Ca$_{2}$CdSb$_{2}$ in Pnma, (010) surface plane, 9.2 Å film | GGA-PBEsol | ionization potential (IP) 4.08 eV
Hf$_{2}$CSn in R$\bar{3}$m, vanadium replacing hafnium, 1 in 14 | MS1 | D(E) averaged from about 0.4 eV below to about 0.4 eV above E$_{F}$ 0.489 states/eV per atom
ordered Ga$_{0.6}$Al$_{0.4}$P$_{0.8}$Sb$_{0.2}$ in Imm2, (010) surface plane, 7.9 Å film | r²SCAN | surface energy 0.82 J/m^2
LaZr$_{2}$Sn in Cmcm | HSE | D(E) averaged from about 0.2 eV below to about 0.2 eV above E$_{F}$ 0.790 states/eV per atom
Zr3Ni4Si4 in Immm, Hf substituting for Zr (12-fold site), 1 in 9 | r²SCAN | D(E) averaged from about 0.4 eV below to about 0.4 eV above E$_{F}$ 0.373 states/eV per atom
InPb$_{2}$I$_{5}$ in Fmmm, neutral $\mathrm{V_{I}}$ center (14-fold site), 32-atom cell | HSE (remark: doubtful) | total spin magnetic moment of the cell 0.000 μB | largest local magnetic moment (spin contribution) 0.096 μB
MgMnIn$_{4}$Se$_{7}$S in Cm | HSE | magnetic moment 0.36 Bohr magnetons per atom
Ta$_{7}$Mo in C2/m, $\mathrm{Hf_{Ta}}$ center (next to 8 Ta), 1 in 28 | HISS | D(E) averaged from about 0.4 eV below to about 0.4 eV above E$_{F}$ 0.864 states/eV per atom